Computed values

PET-OMat-S (machine-learned potential) predicts that the titanium niobium tantalum silicide Ti₂NbTaSi₈ (#25) has an E_form of -0.46 eV/atom.

PET-MAD-S 1.6 (machine-learned potential) predicts that BaSr₃Pb₄ intermetallic (#8) (-1% biaxial strain in the (001) plane) has a volume of 37.7 Å³/atom.

DFT (PBEsol) predicts that CaBi₂Pb intermetallic (#123) has a DOS near EF (about ±0.2 eV) of 0.597 states/eV per atom, a Voigt–Reuss–Hill shear modulus of 11.03 GPa, a VRH Young's modulus of 30.71 GPa, a second-order elastic constant C11 of 57.74 GPa, a second-order elastic constant C12 of 40.94 GPa and a second-order elastic constant C13 of 42.62 GPa.

DFT (PBE) gives the cobalt iridium nickel arsenide Co₂IrNiAs₂ (#189) (+1% biaxial strain in the (0001) plane) (remark: doubtful) a DOS near EF (about ±0.4 eV) of 0.867 states/eV per atom and a spin polarisation in the vicinity of the Fermi level of -46.00 %.

r2SCAN meta-GGA predicts that Bi₂S₃ (bismuth sulfide) (#166) has a DOS near EF (about ±0.2 eV) of 0.178 states/eV per atom.

r2SCAN meta-GGA gives tetragonal MoO₆Sr₂Zn an E_form of -2.63 eV/atom.

PBE+D3(BJ) predicts that CdI2-type MgI2 (P-3m1) (+2% biaxial strain in the (0001) plane) has an effective mass of electrons of 0.48 m0.

r2SCAN meta-GGA predicts that the lead titanium ruthenium oxide Pb₂TiRuO₆ (#25) (+1.6% biaxial strain in the (001) plane) has a largest on-site spin moment of 1.057 μB.

DFT-LDA predicts that GeO₁₂Si₄Sn (#5) (+1% biaxial strain in the (001) plane) has a calculated minimum direct band gap of 3.533 eV.

DFT (PBE) predicts that a sheet of Sb2TaNbSe8 (remark: doubtful: it includes the strain energy of another functional's geometry) has an E_form of -0.50 eV/atom.

rVV10 gives Br₂In₂P₂Zn (#160) a volume of 28.6 Å³/atom.

DFT (PBEsol) gives Cr₂CuS₂Te₂ (#8) (-2.25% biaxial strain in the (100) plane) a volume of 19.2 Å³/atom.